We ran PET-OMat-S (machine-learned potential) on a substitutional Pt atom (Pt(Ir)) in hcp Ir (1 of 36 replaced) and found that its substitution energy is 0.29 eV.
We ran GGA-PBEsol on P at the N position (P(N)) in WN (space group P6_3mc, hexagonal) (1 of 18 replaced) and found that its substitution energy is 0.00 eV.
We ran PET-OMAD-S (machine-learned potential) on Ge at the As position (Ge(As)) (site 6 of 6) in In3Ga2AlAs6 (space group P3m1, trigonal) (1 of 18 replaced) and found that its substitution energy is 1.24 eV.
When vanadium at the W position in WSBr (space group F-43m, cubic) (1 of 8 replaced) is calculated with MACE-MPA-0 (machine-learned potential), the substitution energy is -1.51 eV.
We ran GGA-PBE on Ag at the Li position (Ag(Li)) in LiNi2Tl (space group P6_3/mmc, hexagonal) (1 of 6 replaced) (remark: doubtful: it includes the strain energy of another functional's geometry) and found that its substitution energy is 0.85 eV.
We ran GGA-PBEsol on Cu at the Cd position (Cu(Cd)) in CdZn5STe5 (space group P3m1, trigonal) (1 of 4 replaced) and found that its substitution energy is 0.60 eV.
We ran MACE-MPA-0 (machine-learned potential) on Bi substituting for Si (site 3 of 3) in Sn2GeSi3N8 (space group Pm) (1 in 6) and found that its substitution energy is 5.30 eV.
When Ga at the In position (Ga(In)) in Al3InN4 (space group P-43m, cubic) (1 of 4 replaced) is calculated with SevenNet-l3i5 (machine-learned potential), the substitution energy is -1.57 eV.
When Nb substituting for W (site 2 of 2) in WMoN2 (space group P3m1) (1 in 8) is calculated with LDA (remark: doubtful: it includes the strain energy of another functional's geometry), the substitution energy is -1.62 eV.
We ran r²SCAN on Si at the Al position (Si(Al)) in Sc2InAlO6 (space group R3, rhombohedral) (1 of 4 replaced) and found that its substitution energy is 3.51 eV.
When Sn substituting for Na in NaH (space group Fm-3m) (1 in 16) is calculated with GGA-PBEsol, the substitution energy is 3.12 eV.
We ran r²SCAN+D3(BJ)-ATM on Bi substituting for Ge in GeSnO4 (space group Cmmm) (1 in 4) and found that its substitution energy is 3.23 eV.
We ran r²SCAN on Se substituting for P in Al2NP (space group R-3m) (1 in 7) and found that its substitution energy is 0.28 eV.
We ran revPBE on Ta at the Ti position (Ta(Ti)) in Mg2TiGeO6 (space group R3, rhombohedral) (1 of 4 replaced) (remark: doubtful: it includes the strain energy of another functional's geometry) and found that its substitution energy is 1.55 eV.
When Bi at the Ge position (Bi(Ge)) in Li2SrGeS4 (space group I-42m, tetragonal) (doped at 1 in 4, biaxially strained by +0.8% in the (001) plane) is calculated with LDA, the substitution energy is 2.24 eV.
We ran GGA-PBEsol on a substitutional Au atom (Au(Ag)) in Ag (1 of 27 replaced) and found that its substitution energy is -0.18 eV.
We ran MACE-MPA-0 (machine-learned potential) on Co substituting for Mn in MnB2 (space group P6/mmm) (1 in 8) and found that its substitution energy is 0.92 eV.
We ran PET-OMAD-S (machine-learned potential) on Se at the S position (Se(S)) (4-fold site) in Chevrel-phase LaMo6S8 (1 of 16 replaced) and found that its substitution energy is 0.47 eV.
When Ge at the Ga position (Ge(Ga)) in GaAlP2 (space group P-4m2, tetragonal) (1 of 8 replaced) is calculated with GGA-PBE (remark: doubtful), the substitution energy is 1.63 eV.
We ran PET-MAD-S 1.6 (machine-learned potential) on Ag substituting for Ir (site 2 of 2) in VIr3 (space group I4/mmm) (1 in 24) and found that its substitution energy is 1.57 eV.
We ran LDA on As at the S position (As(S)) (site 3 of 4) in HgZn3S4 (space group Pm, monoclinic) (biaxial ε∥ = +2% in (010) ∥ {11-20}_hex of the parent lattice, 1 of every 16) (remark: doubtful: it includes the strain energy of another functional's geometry) and found that its substitution energy is 2.51 eV.
We ran r²SCAN on Bi at the S position (Bi(S)) (site 2 of 2) in WSeS (space group P-6m2, hexagonal) (1 of 12 replaced) (remark: doubtful: it includes the strain energy of another functional's geometry) and found that its substitution energy is 2.94 eV.
We ran LDA on In substituting for Ge in GeSi7 (space group Amm2) (1 in 4) (remark: doubtful: it includes the strain energy of another functional's geometry) and found that its substitution energy is 1.15 eV.
When B at the C position (B(C)) (site 6 of 8) in HfSiC2 (space group P1, triclinic) (1 of 16 replaced) is calculated with PET-OMat-S (machine-learned potential), the substitution energy is 0.92 eV.
When Pb substituting for Y in YSc2N3 (space group Pmmm) (1 in 4) is calculated with revPBE (remark: doubtful: it includes the strain energy of another functional's geometry), the substitution energy is 6.22 eV.
When P at the Si position (P(Si)) (site 4 of 6) in Si6Ge5Sn (space group P3m1, trigonal) (1 of 18 replaced) is calculated with PET-OMat-S (machine-learned potential), the substitution energy is -0.36 eV.
When Br at the S position (Br(S)) (5-fold site) in a sheet of Sb4S3Te3 (1 of 6 replaced) is calculated with GGA-PBE, the substitution energy is -0.07 eV.
We ran GGA-PBEsol on Al at the Zn position (Al(Zn)) in YZnGaO4 (space group R3m, rhombohedral) (1 of 4 replaced) and found that its substitution energy is -2.32 eV.
When Bi at the Mo position (Bi(Mo)) (site 1 of 3) in TiMoN2 (space group P-6, hexagonal) (1 of 9 replaced) is calculated with SevenNet-l3i5 (machine-learned potential), the substitution energy is 4.30 eV.
When Te substituting for I in Rb3CsCl3I (space group Pm-3m) (1 in 4) is calculated with RPBE (remark: doubtful: it includes the strain energy of another functional's geometry), the substitution energy is 2.68 eV.
We ran PET-OMat-S (machine-learned potential) on Zn at the Al position (Zn(Al)) (11-fold site) in Cu2Al3 (space group P-3m1, trigonal) (doped at 1 in 27, biaxially strained by +1.6% in the (0001) plane) and found that its substitution energy is -0.01 eV.
When Pb substituting for In in InGa3Al2N6 (space group P-4m2) (1 in 4) is calculated with PBE+D3 (remark: doubtful: it includes the strain energy of another functional's geometry), the substitution energy is 2.40 eV.